{"formula": "zinc-blende lithium iodide", "xc": "r2SCAN+rVV10", "enthalpy of formation [eV/atom]": -1.4, "lab value": "LiI (cubic, Fm-3m): formation enthalpy = -271 kJ/mol"}
{"formula": "europium hydroxide", "sg": "P-1, #2", "xc": "r2SCAN+rVV10", "remark": "the magnetic order is undecided", "magnetic polarization J [T]": 1.10, "magnetic energy difference ΔE = E_other − E_FM (lowest-energy other order) [meV per magnetic atom]": 1}
{"formula": "NiPtAl", "sg": "P-3m1, #164", "xc": "r²SCAN", "enthalpy of formation [eV/atom]": -0.7}
{"formula": "calcium magnesium silicide", "sg": "P-62m, #189", "case": "non-spin-polarized", "xc": "r²SCAN", "shear modulus G [GPa]": 47, "Young's modulus [GPa]": 109}
{"formula": "WOsB4", "sg": "Pmma, #51", "xc": "GGA-PBE", "magnetization M [Bohr magnetons per atom]": 0.0}
{"formula": "KLaAlF7", "sg": "P21, #4", "xc": "r2SCANh", "calculated minimum vertical gap between the valence and conduction bands [eV]": 8.87, "volumetric mass density [g cm⁻³]": 4.09, "signed distance to the hull of all other phases (positive above) [meV per atom]": 22}
{"formula": "FeAl2O4", "sg": "I41/amd", "xc": "HSE", "calculated minimum vertical gap between the valence and conduction bands [eV]": 3.75}
{"formula": "NaGdSe2", "sg": "R-3m", "xc": "r²SCAN", "magnetization M [Bohr magnetons per atom]": 0.0}
{"formula": "SmGa3Al", "sg": "I-4m2, #119", "xc": "r²SCAN", "mean atomic volume [A^3/atom]": 19}
{"formula": "Ag(VO)2(PO4)2", "sg": "P21/c, #14", "xc": "r2SCAN+U", "enthalpy of formation [eV/atom]": -2.2}
{"formula": "beryllium silicon nitride", "sg": "Cc, #9", "xc": "r²SCAN", "enthalpy of formation [eV/atom]": -1.2}
{"formula": "CoFeSe4", "sg": "P2/m, #10", "xc": "r²SCAN", "magnetization M [Bohr magnetons per atom]": 0.2}
{"formula": "Rb4OBr2", "sg": "I4/mmm, #139", "xc": "r2SCAN+rVV10", "magnetization M [Bohr magnetons per atom]": 0.0}
{"formula": "Pb2HgF6", "sg": "P31c, #159", "case": "gap: HSE06, wavelength: 589, thickness: 500", "xc": "PBEsol with independent particles and HSE06's gap, at long wavelengths", "independent-particle refractive index in the long-wavelength limit": 1.92, "long-wavelength birefringence in the independent-particle approximation": 0.018}
{"formula": "TlCu2Br3", "sg": "Cmcm, #63", "xc": "HSEsol", "calculated minimum vertical gap between the valence and conduction bands [eV]": 3.23, "calculated electronic band gap E_g with SOC included [eV]": 2.85, "volumetric mass density [g cm⁻³]": 5.98, "signed distance to the hull of all other phases (positive above) [meV per atom]": 12}
{"formula": "LuBi2O4I", "sg": "P4/mmm, #123", "xc": "HSE", "calculated energy gap [eV]": 2.4}